DFT results

AlBN2(11-20) surface [P3m1], 8.6 Å thick film / r2SCAN+rVV10 / theoretical direct gap Eg,dir: 3.095 eV
Al5InAs6(010) surface [Cm], 18.3 Å thick film / PBEsol / theoretical direct gap Eg,dir: 1.456 eV